First-principles data

the reactant complex of the gas-phase ligand exchange Al(CH3)2Cl + Si(CH3)3(N(CH3)2) → Al(N(CH3)2)(CH3)2 + SiCl(CH3)3, singlet by ωB97X-D3(BJ) => distance between the Si and Cl atoms that become bonded in the reaction 3.60 Å, bond order (Mayer) of the Si–Cl bond formed on going from reactants to products 0.04
first-order saddle point on the gas-phase ligand-exchange pathway from InCl3 + SiH2I2 to InCl2I + SiH2ClI, singlet path by ωB97X-D3(BJ) => forming Si–Cl bond length 2.34 Å, MBO of the forming Si–Cl bond 0.67
gas-phase reaction Si(OCH3)3(CH2CH2CH3) + SiCl(OSiH3)3 → SiCl(OCH3)2(CH2CH2CH3) + Si(OCH3)(OSiH3)3, second reactant: a molecular model of a chloride; surface modeled: silica by ωB97X-D3(BJ) => newly formed Si–Cl bond distance in product 1 2.07 Å, Mayer bond order of the new Si-Cl bond in the first product 1.10, q_Hirshfeld(Si) in product 1 0.47 e, Si-O bond length in the second product (bond formed by the reaction) 1.62 Å, Mayer's bond order for the new silicon-oxygen bond in the second-listed product 1.24, Hirshfeld partial charge on Si at the reaction center of the second product 0.60 e
first-order saddle point on the gas-phase ligand-exchange pathway from SiHCl2CH3 + Al(CH3)3 to SiHCl(CH3)2 + Al(CH3)2Cl, singlet path by ωB97X-D3(BJ) => distance between the Si and Cl atoms of the bond being broken 2.32 Å, Si-Cl Mayer bond order (breaking bond) 0.65, distance between the Al and C atoms of the bond being broken 2.11 Å, Al-C Mayer bond order (breaking bond) 0.54, forming Si–C bond length 2.19 Å, MBO of the forming Si–C bond 0.63
gas-phase reaction SiHCl(NH2)2 + NH3 → SiH(NH2)3 + HCl by ωB97X-D3(BJ) => Si–Cl interatomic distance for the bond that reacts in the first reactant 2.07 Å, Mayer's bond order for the reacting silicon-chlorine bond in the first-listed reactant 1.10, Si Hirshfeld charge (first reactant) 0.41 e, r(H-N) for the reacting bond of reactant 2 1.01 Å, H-N Mayer BO (reacting bond, reactant 2) 1.00